First-principles data

We ran r2SCAN+rVV10 on triclinic C10H11NO2S (P-1) and found that its field gradient Vzz (N) is -8.14 ×10²¹ V/m², its field gradient's asymmetry (N) is 0.01, its quadrupole coupling size (N) is 4.02 MHz, its highest NQR line (N) is 3.03 MHz, its field gradient Vzz (S) is 18.0 ×10²¹ V/m² and its field gradient's asymmetry (S) is 0.96.
When the Mössbauer hyperfine parameters of 119Sn in monoclinic PuSnTe4Tl2 (P2/m) is calculated with r2SCAN+rVV10, the isomer shift against CaSnO3 or SnO2 (Sn) is 3.17 mm/s, the quadrupole splitting (Sn) is -0.37 mm/s, the field gradient Vzz (Sn) is 4.40 ×10²¹ V/m² and the field gradient's asymmetry (Sn) is 0.21.